Relaxed structures from a DFT study of interstitial B in a stack of amorphous Al2O3 between Ru(0001) electrodes

They can include metastable forms and reference structures, such as a clean host or a free molecule. Learned potentials proposed many of the starting structures, and made any amorphous part.

A periodic cell (Al56BO84Ru75), relaxed in r2SCAN:
216
Lattice="9.7515 0 0 0.3751 9.7442 0 0.039 -0.5959 27.3026" pbc="T T T"
Ru 3.282 0.377 0
Ru 5.887 1.004 0.034
Ru 1.37 2.331 0.013
Ru 2.08 4.966 0.013
Ru 0.271 6.806 0.001
Ru 5.457 8.176 0.013
Ru 7.383 0.572 2.048
Ru 0.235 1.216 2.031
Ru 8.11 3.17 2.023
Ru 6.252 5.131 2.003
Ru 1.742 6.437 2.049
Ru 4.351 7.057 2.04
Ru 7.003 7.727 2.02
Ru 9.629 8.367 2.035
Ru 2.486 9.028 2.019
Ru 5.116 9.664 2.049
Ru 2.871 1.889 2.082
Ru 5.486 2.551 2.057
Ru 0.966 3.816 2.101
Ru 3.616 4.465 2.066
Ru 8.877 5.778 2.058
Ru 3.225 0.356 4.174
Ru 5.872 1.02 4.185
Ru 8.501 1.665 4.187
Ru 1.362 2.298 4.203
Ru 3.993 2.961 4.193
Ru 6.619 3.62 4.18
Ru 9.227 4.26 4.199
Ru 2.114 4.91 4.196
Ru 4.75 5.552 4.174
Ru 7.36 6.202 4.179
Ru 9.976 6.859 4.194
Ru 2.861 7.523 4.181
Ru 5.491 8.146 4.171
Ru 8.128 8.808 4.185
Ru 0.982 9.449 4.189
Ru 4.703 -0.104 6.281
Ru 7.358 0.566 6.308
Ru 2.865 1.869 6.304
Ru 5.486 2.519 6.298
Ru 3.6 4.466 6.329
Ru 6.232 5.137 6.312
Ru 8.855 5.769 6.342
Ru 1.717 6.43 6.3
Ru 4.35 7.058 6.322
Ru 6.99 7.718 6.315
Ru 9.595 8.366 6.348
Ru 2.475 9.026 6.339
Ru 0.238 1.224 6.365
Ru 8.116 3.175 6.354
Ru 0.966 3.817 6.354
Ru 5.776 0.957 8.316
Ru 3.963 2.983 8.347
Ru 3.208 0.31 8.358
Ru 8.518 1.615 8.421
Ru 1.353 2.295 8.439
Ru 6.578 3.649 8.354
Ru 9.268 4.284 8.431
Ru 2.135 4.929 8.394
Ru 4.698 5.564 8.383
Ru 7.369 6.227 8.419
Ru 9.967 6.857 8.424
Ru 2.865 7.517 8.387
Ru 5.435 8.113 8.352
Ru 8.139 8.78 8.39
Ru 0.979 9.418 8.397
B 6.715 2.013 10.228
O 5.648 1.121 10.376
O 6.458 3.372 10.435
O 8.017 1.551 10.589
Al 2.872 4.003 10.675
Al 7.96 7.265 10.806
Al 9.674 2.45 10.878
O 1.747 2.543 11.065
O 9.053 4.154 11.17
Al 7.293 4.483 11.489
O 7.429 8.842 11.463
O 6.705 6.15 11.653
Al 5.481 0.065 11.844
O 4.182 3.685 11.947
O 2.019 5.056 11.958
Al 8.017 0.501 12.19
Al 0.303 5.173 12.227
O 9.192 6.726 12.183
O 4.095 1.138 12.55
O 9.45 1.628 12.491
Al 2.445 1.804 12.492
O 6.504 1.173 12.84
O 5.052 8.499 12.752
Al 5.428 2.658 12.936
O 7.029 3.659 13.014
Al 5.79 6.887 13.007
O 1.823 0.322 13.241
Al 3.245 4.6 13.256
O 9.141 9.179 13.423
O 4.392 5.991 13.499
Al 3.467 -0.255 13.746
O 2.469 2.951 13.806
O 9.588 4.463 13.839
Al 8.831 7.521 13.769
Al 0.182 0.631 13.992
O 7.119 7.203 14.249
Al 8.218 3.345 14.333
O 4.93 3.274 14.528
O 2.451 5.271 14.755
O 0.317 6.974 14.941
O 8.689 1.709 14.999
O 3.478 8.209 14.97
Al 0.758 5.218 15.177
Al 3.724 6.445 15.208
O 3.789 0.791 15.265
Al 3.394 2.554 15.297
O 0.654 -0.13 15.578
O 7.408 4.104 15.715
O 5.337 6.001 15.888
Al 5.599 4.209 16.007
Al 6.711 7.36 16.034
Al 1.21 7.924 16.162
Al 7.834 0.756 16.4
O 1.922 2.357 16.429
O 8.019 8.708 16.422
Al 3.929 9.233 16.425
O 3.972 3.637 16.674
O 9.89 4.768 16.673
O 2.597 6.851 16.749
O 6.343 1.51 16.796
Al 0.967 1.008 16.89
O 5.388 8.393 16.938
Al 8.246 4.676 17.217
O 7.601 6.405 17.366
O 2.196 -0.149 17.63
O 9.134 1.237 17.714
Al 2.704 3.131 17.839
O 0.498 8.061 17.769
O 6.172 4.007 17.876
Al 5.684 2.274 18.158
Al 8.559 7.735 18.165
Al 2.98 6.287 18.353
O 4.722 6.369 18.615
Al 5.688 7.863 18.595
O 3.947 1.99 18.655
O 2.546 4.674 18.84
O 8.676 3.981 18.86
O 1.277 2.57 19.005
Al 1.58 8.806 19.027
O 7.253 8.605 19.052
Al 9.249 2.282 19.208
Al 5.594 4.996 19.213
O 6.618 1.687 19.62
O 2.554 7.444 19.59
O 9.058 6.818 19.79
O 4.925 8.908 19.762
O 10.037 9.192 20.149
Al 1.659 3.898 20.157
O 6.743 5.895 20.17
Al 6.129 0.027 20.288
Al 3.417 1.483 20.262
Al 8.512 5.166 20.268
O 4.995 3.883 20.362
O 2.238 0.164 20.456
Al 3.589 8.232 20.828
Al 6.237 2.887 20.949
O 9.417 1.849 21.026
Al 8.893 8.088 21.076
O 2.681 2.877 21.157
O 7.754 3.824 21.197
O 0.515 4.767 21.172
O 4.81 1.028 21.295
O 7.257 -0.415 21.588
Al 0.703 0.384 21.558
O 4.862 7.288 21.814
Al 6.285 6.214 21.861
O 7.951 6.775 22.282
O 2.576 8.085 22.309
Al 8.404 2.613 22.36
O 6.488 2.365 22.608
O 9.876 8.799 22.576
Al 2.634 2.72 22.891
O 1.633 1.268 22.999
Al 0.576 4.792 22.962
Al 5.013 0.937 23.069
O 5.944 5.057 23.141
Al 7.931 -0.162 23.344
Al 4.105 7.739 23.409
O 4.196 2.431 23.581
O 9.085 3.761 23.567
O 2.122 4.232 23.581
Al 1.432 7.761 23.634
O 3.766 -0.227 23.721
O 8.66 1.391 23.691
O 0.381 6.341 23.729
Al 5.636 3.451 23.882
O 6.272 0.214 23.97
Al 8.44 6.694 24.005
O 2.939 6.754 24.349
Al 2.251 0.392 24.438
O 5.608 7.425 24.361
O 8.25 8.298 24.656
Al 5.902 5.791 24.899
O 1.483 8.937 24.946
Al 8.535 2.672 24.999
Al 2.857 5.119 25.031
O 6.785 3.029 25.141
O 4.597 4.591 25.088
O 7.628 5.69 25.14
Al 6.521 8.73 25.2
O 2.761 1.353 25.797
Ru 6.658 2.994 27.247
Ru 1.047 8.837 27.189
Ru 8.55 1.071 27.29
Ru 3.99 2.332 27.294
Ru 9.331 3.645 27.295
Ru 4.758 4.927 27.268
Ru 7.47 5.645 27.266
Ru 2.928 6.931 27.275
Ru 8.201 8.253 27.263

A periodic cell (Al56BO84Ru75), relaxed in r2SCAN:
216
Lattice="9.7515 0 0 0.3751 9.7442 0 0.039 -0.5959 27.3026" pbc="T T T"
Ru 3.31 0.417 0.014
Ru 5.921 1.041 0.045
Ru 8.54 1.706 -0.001
Ru 1.404 2.366 0.024
Ru 3.978 2.967 0.007
Ru 9.321 4.276 0.002
Ru 2.111 5.003 0.027
Ru 0.299 6.845 0.015
Ru 5.492 8.221 0.029
Ru 0.272 1.254 2.039
Ru 8.143 3.214 2.039
Ru 6.285 5.171 2.023
Ru 7.033 7.767 2.037
Ru 9.659 8.409 2.044
Ru 2.516 9.068 2.031
Ru 4.778 -0.038 2.062
Ru 7.412 0.612 2.065
Ru 2.903 1.932 2.103
Ru 5.518 2.589 2.069
Ru 0.996 3.856 2.112
Ru 3.65 4.504 2.082
Ru 8.907 5.818 2.069
Ru 1.775 6.479 2.056
Ru 4.389 7.101 2.052
Ru 3.264 0.397 4.181
Ru 5.907 1.065 4.204
Ru 8.534 1.702 4.182
Ru 1.403 2.342 4.226
Ru 4.028 3.008 4.205
Ru 6.654 3.657 4.196
Ru 9.266 4.304 4.209
Ru 2.146 4.953 4.202
Ru 4.785 5.611 4.177
Ru 7.395 6.257 4.207
Ru 10.011 6.912 4.202
Ru 2.898 7.567 4.179
Ru 5.53 8.2 4.192
Ru 8.162 8.852 4.195
Ru 1.025 9.496 4.208
Ru 4.755 -0.029 6.286
Ru 2.891 1.887 6.342
Ru 5.531 2.557 6.313
Ru 3.64 4.54 6.322
Ru 6.264 5.174 6.318
Ru 1.754 6.478 6.318
Ru 4.399 7.108 6.34
Ru 7.375 0.641 6.361
Ru 0.256 1.268 6.365
Ru 8.171 3.211 6.354
Ru 1.02 3.871 6.358
Ru 8.902 5.814 6.351
Ru 7.02 7.767 6.367
Ru 9.649 8.416 6.365
Ru 2.514 9.075 6.368
Ru 3.265 0.371 8.436
Ru 8.538 1.652 8.435
Ru 1.417 2.333 8.422
Ru 3.956 3.061 8.407
Ru 6.736 3.729 8.355
Ru 9.313 4.328 8.432
Ru 2.181 4.999 8.399
Ru 4.767 5.639 8.383
Ru 7.406 6.266 8.414
Ru 10.01 6.891 8.431
Ru 2.857 7.517 8.382
Ru 5.495 8.185 8.422
Ru 8.161 8.844 8.4
Ru 1.06 9.496 8.4
Ru 5.859 0.997 8.477
B 5.458 2.719 9.698
O 4.75 -0.145 9.944
O 8.692 1.125 10.482
O 6.348 3.319 10.51
Al 2.861 3.891 10.639
Al 7.9 7.188 10.788
O 1.653 2.468 11.074
Al 9.623 2.454 11.121
O 8.983 4.146 11.149
O 7.35 8.778 11.328
Al 7.218 4.429 11.51
Al 5.31 -0.09 11.652
O 6.663 6.102 11.665
O 1.964 4.993 11.894
Al 7.947 0.46 11.976
O 4.107 3.622 11.966
O 9.16 6.732 12.145
Al 0.256 5.179 12.202
O 6.382 1.184 12.366
O 3.997 1.042 12.487
Al 2.405 1.781 12.51
O 9.204 1.912 12.791
O 5 8.431 12.775
Al 5.394 2.607 12.872
O 6.964 3.615 13.024
Al 5.754 6.835 13.027
O 1.687 0.335 13.229
Al 3.159 4.581 13.226
O 9.065 9.209 13.292
O 4.36 5.914 13.49
Al 8.801 7.545 13.727
Al 3.744 9.433 13.704
O 2.44 2.936 13.815
O 9.545 4.474 13.804
Al 9.796 0.633 14.032
Al 8.252 3.192 14.227
O 7.103 7.19 14.233
O 4.95 3.11 14.523
O 2.378 5.278 14.709
O 10.025 6.985 14.909
O 3.374 8.151 14.943
O 8.596 1.607 15.123
Al 0.69 5.219 15.145
O 3.725 0.722 15.217
Al 3.691 6.385 15.203
Al 3.38 2.493 15.284
O 0.601 -0.174 15.568
O 7.427 4.007 15.661
O 5.33 5.935 15.847
Al 5.613 4.124 15.949
Al 6.692 7.291 16.021
Al 1.214 7.887 16.139
O 1.901 2.301 16.427
O 7.987 8.642 16.448
Al 3.886 9.176 16.389
Al 7.778 0.689 16.486
O 3.942 3.616 16.628
O 9.884 4.757 16.662
O 2.596 6.799 16.748
Al 0.926 0.962 16.878
O 6.268 1.408 16.856
O 5.349 8.337 16.894
Al 8.231 4.605 17.169
O 7.581 6.335 17.352
O 2.166 -0.202 17.606
O 9.119 1.168 17.765
Al 2.684 3.108 17.817
O 6.162 3.964 17.836
O 0.485 7.999 17.753
Al 8.54 7.673 18.144
Al 5.657 2.251 18.186
Al 2.989 6.256 18.353
O 4.733 6.351 18.612
Al 5.663 7.867 18.564
O 3.92 1.976 18.652
O 8.656 3.938 18.84
O 2.555 4.646 18.834
O 1.266 2.56 19.008
O 7.239 8.562 19.047
Al 1.557 8.755 19.005
Al 9.248 2.252 19.221
Al 5.618 4.973 19.179
O 6.619 1.658 19.632
O 2.558 7.419 19.586
O 4.913 8.908 19.739
O 9.052 6.786 19.786
Al 1.67 3.879 20.153
Al 8.515 5.129 20.244
O 6.751 5.85 20.176
O 10.046 9.149 20.158
Al 6.128 0 20.287
Al 3.417 1.465 20.262
O 5.018 3.842 20.317
O 2.24 0.15 20.456
Al 3.586 8.229 20.817
Al 6.256 2.87 20.948
O 9.424 1.813 21.037
Al 8.893 8.06 21.075
O 2.694 2.865 21.16
O 7.777 3.793 21.197
O 0.524 4.747 21.168
O 4.806 0.999 21.302
O 7.26 -0.435 21.588
Al 0.716 0.354 21.558
O 4.87 7.288 21.804
Al 6.293 6.208 21.854
O 7.954 6.771 22.291
O 2.583 8.083 22.311
Al 8.422 2.594 22.365
O 6.492 2.355 22.612
O 9.88 8.787 22.587
Al 2.642 2.712 22.892
O 1.644 1.259 23.009
Al 0.587 4.787 22.956
Al 5.021 0.931 23.07
O 5.95 5.048 23.136
Al 7.937 -0.171 23.345
Al 4.116 7.738 23.403
O 4.205 2.427 23.588
O 9.101 3.751 23.57
O 2.134 4.23 23.582
Al 1.441 7.761 23.642
O 3.777 -0.233 23.735
O 8.664 1.382 23.704
O 0.393 6.336 23.731
Al 5.647 3.443 23.884
O 6.281 0.211 23.978
Al 8.453 6.695 24.01
O 2.953 6.756 24.353
O 5.62 7.419 24.353
Al 2.267 0.393 24.45
O 8.26 8.297 24.669
Al 5.918 5.786 24.887
Al 8.547 2.67 25.003
Al 2.87 5.12 25.029
O 1.497 8.937 24.96
O 6.8 3.042 25.149
O 4.612 4.596 25.1
O 7.639 5.695 25.151
Al 6.526 8.724 25.201
O 2.783 1.362 25.806
Ru 1.077 8.876 27.203
Ru 6.689 3.031 27.26
Ru 4.786 4.964 27.283
Ru 7.495 5.682 27.281
Ru 2.957 6.966 27.284
Ru 8.227 8.292 27.268

A periodic cell (Al56BO84Ru75), relaxed in r2SCAN:
216
Lattice="9.7515 0 0 0.3751 9.7442 0 0.039 -0.5959 27.3026" pbc="T T T"
Ru 3.311 0.379 0.002
Ru 5.918 1.003 0.035
Ru 1.401 2.331 0.015
Ru 2.11 4.965 0.018
Ru 0.301 6.807 0.002
Ru 5.488 8.18 0.018
Ru 7.413 0.571 2.047
Ru 0.269 1.214 2.029
Ru 8.143 3.172 2.024
Ru 6.285 5.131 2.01
Ru 1.775 6.438 2.048
Ru 4.386 7.06 2.041
Ru 7.034 7.726 2.021
Ru 9.661 8.367 2.034
Ru 2.518 9.026 2.02
Ru 2.904 1.892 2.087
Ru 5.516 2.551 2.059
Ru 0.996 3.817 2.103
Ru 3.649 4.464 2.07
Ru 8.908 5.778 2.058
Ru 5.151 9.666 2.055
Ru 3.263 0.351 4.173
Ru 5.911 1.019 4.186
Ru 8.539 1.664 4.179
Ru 1.398 2.296 4.206
Ru 4.03 2.963 4.201
Ru 6.659 3.614 4.18
Ru 9.259 4.257 4.201
Ru 2.148 4.908 4.191
Ru 4.789 5.556 4.168
Ru 7.395 6.201 4.188
Ru 10.012 6.863 4.192
Ru 2.897 7.524 4.179
Ru 5.529 8.149 4.177
Ru 8.163 8.808 4.186
Ru 1.02 9.453 4.191
Ru 4.752 -0.094 6.294
Ru 7.407 0.571 6.318
Ru 2.894 1.865 6.302
Ru 5.53 2.519 6.297
Ru 1.013 3.817 6.349
Ru 3.631 4.491 6.298
Ru 6.269 5.12 6.316
Ru 8.899 5.766 6.342
Ru 1.757 6.424 6.299
Ru 4.393 7.059 6.32
Ru 7.029 7.714 6.324
Ru 9.642 8.363 6.349
Ru 0.265 1.225 6.36
Ru 8.156 3.164 6.364
Ru 2.514 9.018 6.355
Ru 5.859 0.913 8.325
Ru 3.265 0.299 8.364
Ru 8.545 1.598 8.432
Ru 1.425 2.309 8.412
Ru 3.989 2.984 8.396
Ru 6.657 3.639 8.37
Ru 9.293 4.268 8.433
Ru 2.172 4.932 8.387
Ru 4.748 5.578 8.375
Ru 7.41 6.214 8.413
Ru 10.013 6.847 8.417
Ru 2.904 7.506 8.389
Ru 5.481 8.101 8.353
Ru 8.149 8.779 8.386
Ru 1.039 9.416 8.389
B 5.294 2.445 9.959
O 5.29 1.102 10.359
O 8.623 1.193 10.513
O 6.294 3.293 10.465
Al 2.858 3.919 10.642
Al 7.862 7.267 10.796
O 1.674 2.483 11.091
Al 9.634 2.484 11.112
O 8.961 4.17 11.125
Al 7.167 4.447 11.439
O 7.314 8.86 11.393
O 6.633 6.144 11.631
Al 5.408 0.088 11.85
O 1.944 5.021 11.893
O 4.106 3.655 11.988
Al 7.983 0.531 12.055
O 9.132 6.772 12.133
Al 9.977 5.214 12.183
O 4.051 1.148 12.636
Al 2.435 1.856 12.552
O 6.488 1.204 12.742
O 9.239 1.953 12.799
O 4.977 8.51 12.757
Al 5.42 2.662 12.972
O 6.959 3.697 13.004
Al 5.742 6.901 12.999
Al 3.149 4.644 13.23
O 1.724 0.399 13.253
O 9.137 9.234 13.297
O 4.352 5.984 13.485
Al 8.802 7.583 13.724
Al 3.378 -0.245 13.759
O 9.537 4.519 13.794
O 2.433 3.007 13.854
Al 0.08 0.68 14.053
Al 8.247 3.234 14.216
O 7.09 7.253 14.216
O 4.94 3.201 14.575
O 2.377 5.345 14.708
O 10.018 7.021 14.911
O 3.392 8.206 14.974
O 8.623 1.654 15.13
Al 0.688 5.257 15.135
Al 3.697 6.436 15.21
O 3.725 0.782 15.28
Al 3.373 2.558 15.322
O 0.621 -0.139 15.586
O 7.427 4.045 15.66
O 5.333 5.986 15.852
Al 5.614 4.184 15.983
Al 6.695 7.338 16.016
Al 1.217 7.916 16.14
O 7.992 8.677 16.442
Al 3.894 9.223 16.433
Al 7.785 0.726 16.476
O 1.894 2.345 16.451
O 3.931 3.678 16.671
O 9.892 4.793 16.655
O 6.273 1.439 16.848
O 2.599 6.835 16.757
Al 0.929 0.997 16.9
O 5.356 8.372 16.918
Al 8.243 4.637 17.165
O 7.583 6.367 17.345
O 2.166 -0.164 17.639
O 9.114 1.193 17.771
Al 2.679 3.138 17.842
O 6.17 3.987 17.844
O 0.486 8.023 17.753
Al 8.543 7.698 18.138
Al 5.66 2.271 18.183
Al 2.984 6.271 18.357
O 4.729 6.36 18.615
Al 5.67 7.869 18.577
O 3.923 1.99 18.655
O 8.665 3.963 18.836
O 2.538 4.671 18.858
O 1.264 2.57 19.024
O 7.245 8.577 19.048
Al 1.556 8.768 19.009
Al 9.238 2.272 19.226
Al 5.613 4.986 19.188
O 6.627 1.672 19.624
O 2.559 7.436 19.589
O 9.054 6.8 19.784
O 4.921 8.912 19.755
Al 1.659 3.891 20.169
Al 8.512 5.143 20.245
O 6.75 5.869 20.174
O 10.048 9.168 20.158
Al 6.136 0.013 20.28
Al 3.415 1.478 20.265
O 5.012 3.855 20.322
O 2.249 0.158 20.484
Al 3.586 8.235 20.826
Al 6.241 2.868 20.949
O 9.42 1.828 21.04
Al 8.896 8.071 21.07
O 2.69 2.875 21.166
O 7.766 3.8 21.188
O 0.512 4.758 21.177
O 4.821 1.031 21.292
O 7.264 -0.425 21.583
Al 0.711 0.37 21.56
O 4.873 7.291 21.812
Al 6.293 6.211 21.855
O 7.953 6.776 22.289
O 2.583 8.06 22.316
Al 8.411 2.603 22.361
O 6.493 2.362 22.615
O 9.883 8.789 22.584
Al 2.639 2.714 22.897
O 1.636 1.264 23.013
Al 0.58 4.788 22.963
Al 5.02 0.933 23.064
O 5.948 5.053 23.137
Al 7.938 -0.17 23.339
Al 4.112 7.731 23.408
O 4.202 2.425 23.587
O 9.092 3.754 23.569
O 2.129 4.23 23.584
Al 1.438 7.756 23.641
O 3.773 -0.234 23.716
O 8.662 1.383 23.697
O 0.39 6.334 23.739
Al 5.644 3.444 23.883
O 6.279 0.205 23.965
Al 8.449 6.693 24.007
Al 2.264 0.386 24.442
O 2.952 6.753 24.37
O 5.613 7.42 24.37
O 8.26 8.296 24.665
Al 5.914 5.784 24.89
Al 8.543 2.667 24.996
Al 2.868 5.11 25.03
O 1.495 8.933 24.955
O 6.795 3.03 25.144
O 4.61 4.587 25.093
O 7.638 5.688 25.142
Al 6.531 8.728 25.198
O 2.788 1.342 25.801
Ru 6.688 2.993 27.248
Ru 1.076 8.838 27.19
Ru 8.579 1.074 27.289
Ru 4.018 2.334 27.3
Ru 9.358 3.642 27.294
Ru 4.786 4.926 27.272
Ru 7.497 5.644 27.268
Ru 2.957 6.931 27.272
Ru 8.227 8.254 27.26

A periodic cell (Al56BO84Ru75), relaxed in r2SCAN:
216
Lattice="9.7515 0 0 0.3751 9.7442 0 0.039 -0.5959 27.3026" pbc="T T T"
Ru 3.309 0.396 0.013
Ru 5.919 1.025 0.042
Ru 1.4 2.352 0.021
Ru 3.979 2.949 0.005
Ru 9.32 4.258 -0.001
Ru 2.11 4.985 0.026
Ru 0.298 6.83 0.014
Ru 5.489 8.199 0.026
Ru 0.269 1.233 2.037
Ru 8.141 3.194 2.031
Ru 6.281 5.151 2.021
Ru 7.034 7.747 2.038
Ru 9.657 8.388 2.045
Ru 2.517 9.05 2.03
Ru 7.411 0.593 2.057
Ru 2.901 1.91 2.093
Ru 5.514 2.572 2.069
Ru 0.997 3.836 2.11
Ru 3.652 4.485 2.08
Ru 8.906 5.8 2.068
Ru 1.772 6.459 2.059
Ru 4.389 7.078 2.054
Ru 5.152 9.687 2.057
Ru 3.27 0.375 4.188
Ru 5.907 1.041 4.197
Ru 8.531 1.678 4.185
Ru 1.402 2.318 4.214
Ru 4.023 2.988 4.21
Ru 6.652 3.634 4.199
Ru 9.262 4.282 4.2
Ru 2.149 4.932 4.202
Ru 4.784 5.583 4.195
Ru 7.396 6.23 4.202
Ru 10.008 6.887 4.202
Ru 2.902 7.542 4.173
Ru 5.531 8.179 4.192
Ru 8.159 8.831 4.199
Ru 1.026 9.473 4.205
Ru 4.766 -0.048 6.306
Ru 7.384 0.612 6.346
Ru 2.878 1.857 6.314
Ru 5.53 2.531 6.319
Ru 8.183 3.183 6.333
Ru 3.637 4.523 6.338
Ru 6.264 5.149 6.331
Ru 8.894 5.79 6.345
Ru 1.763 6.461 6.307
Ru 4.397 7.097 6.308
Ru 0.256 1.24 6.364
Ru 1.02 3.841 6.35
Ru 7.013 7.728 6.371
Ru 9.655 8.396 6.359
Ru 2.519 9.046 6.368
Ru 6.724 3.62 8.346
Ru 3.292 0.352 8.434
Ru 5.851 0.986 8.393
Ru 8.528 1.625 8.43
Ru 1.419 2.315 8.414
Ru 3.963 3.029 8.388
Ru 9.311 4.307 8.416
Ru 2.136 4.967 8.393
Ru 7.418 6.232 8.421
Ru 10.01 6.865 8.429
Ru 2.858 7.489 8.383
Ru 5.503 8.168 8.421
Ru 8.167 8.813 8.39
Ru 1.071 9.457 8.398
Ru 4.771 5.564 8.461
B 5.126 3.906 9.798
O 4.775 -0.071 9.939
O 8.659 1.173 10.485
O 6.225 3.543 10.507
Al 2.785 3.948 10.633
Al 7.904 7.227 10.79
O 1.636 2.498 11.081
Al 9.61 2.484 11.124
O 8.978 4.177 11.164
O 7.351 8.814 11.327
Al 5.309 -0.055 11.647
Al 7.239 4.494 11.553
O 6.679 6.159 11.694
O 1.95 5.036 11.913
Al 7.943 0.492 11.98
O 4.055 3.629 11.964
Al 0.247 5.214 12.217
O 9.162 6.768 12.154
O 6.38 1.226 12.342
O 3.999 1.076 12.495
Al 2.41 1.82 12.509
O 9.196 1.938 12.795
O 4.998 8.469 12.774
Al 5.381 2.632 12.851
O 6.96 3.633 13.027
Al 5.747 6.876 13.037
O 1.689 0.369 13.226
Al 3.148 4.607 13.237
O 9.06 9.241 13.298
O 4.354 5.942 13.487
Al 3.367 -0.279 13.706
Al 8.797 7.577 13.736
O 2.423 2.963 13.825
O 9.536 4.501 13.812
Al 9.8 0.66 14.033
Al 8.25 3.209 14.232
O 7.098 7.225 14.243
O 4.935 3.147 14.505
O 2.375 5.302 14.72
O 10.024 7.011 14.912
O 3.377 8.177 14.944
O 8.601 1.63 15.13
O 3.728 0.748 15.221
Al 0.684 5.245 15.154
Al 3.69 6.411 15.206
Al 3.376 2.518 15.284
O 0.606 -0.151 15.568
O 7.421 4.026 15.658
O 5.327 5.956 15.845
Al 5.61 4.145 15.941
Al 6.692 7.315 16.027
Al 1.217 7.911 16.142
O 1.901 2.324 16.431
Al 3.89 9.201 16.392
Al 7.782 0.708 16.49
O 7.991 8.662 16.453
O 3.952 3.626 16.633
O 9.871 4.781 16.667
O 2.599 6.823 16.751
Al 0.928 0.983 16.88
O 6.271 1.428 16.854
O 5.35 8.357 16.898
Al 8.218 4.62 17.175
O 7.574 6.356 17.357
O 2.168 -0.182 17.607
O 9.121 1.185 17.768
Al 2.691 3.121 17.822
O 6.173 3.983 17.835
O 0.488 8.018 17.755
Al 8.544 7.688 18.146
Al 5.66 2.269 18.186
Al 2.991 6.271 18.354
O 4.735 6.363 18.61
Al 5.667 7.878 18.566
O 3.924 1.986 18.652
O 8.658 3.951 18.844
O 2.558 4.66 18.834
O 1.271 2.573 19.011
O 7.242 8.575 19.049
Al 1.561 8.773 19.009
Al 9.252 2.267 19.224
Al 5.622 4.987 19.178
O 6.62 1.67 19.632
O 2.56 7.432 19.586
O 4.915 8.917 19.742
O 9.055 6.797 19.786
Al 1.676 3.892 20.156
Al 8.519 5.14 20.248
O 6.754 5.862 20.178
O 10.047 9.16 20.16
Al 6.13 0.011 20.288
Al 3.419 1.474 20.263
O 5.021 3.851 20.31
O 2.24 0.159 20.456
Al 3.589 8.237 20.819
Al 6.259 2.882 20.947
O 9.426 1.824 21.038
Al 8.895 8.07 21.075
O 2.698 2.875 21.161
O 7.779 3.804 21.2
O 0.527 4.757 21.169
O 4.806 1.006 21.303
O 7.262 -0.427 21.588
Al 0.717 0.362 21.56
O 4.873 7.295 21.806
Al 6.295 6.215 21.856
O 7.956 6.776 22.291
O 2.585 8.088 22.311
Al 8.422 2.599 22.366
O 6.493 2.36 22.61
O 9.882 8.792 22.587
Al 2.644 2.716 22.893
O 1.646 1.263 23.008
Al 0.588 4.79 22.958
Al 5.022 0.933 23.071
O 5.949 5.052 23.135
Al 7.939 -0.167 23.346
Al 4.117 7.74 23.405
O 4.206 2.429 23.589
O 9.102 3.754 23.571
O 2.135 4.232 23.584
Al 1.443 7.762 23.64
O 3.778 -0.23 23.736
O 8.665 1.386 23.703
O 0.395 6.338 23.732
Al 5.648 3.446 23.884
O 6.282 0.213 23.978
Al 8.454 6.697 24.009
Al 2.267 0.393 24.449
O 2.954 6.755 24.351
O 5.62 7.421 24.359
O 8.261 8.299 24.669
Al 5.919 5.788 24.887
Al 8.547 2.674 25.002
Al 2.871 5.12 25.032
O 1.499 8.936 24.958
O 6.799 3.038 25.147
O 4.614 4.597 25.1
O 7.641 5.693 25.146
Al 6.529 8.726 25.203
O 2.785 1.358 25.806
Ru 1.077 8.856 27.203
Ru 8.579 1.094 27.299
Ru 6.686 3.016 27.258
Ru 4.785 4.944 27.284
Ru 7.496 5.665 27.274
Ru 2.957 6.95 27.287
Ru 8.225 8.274 27.27
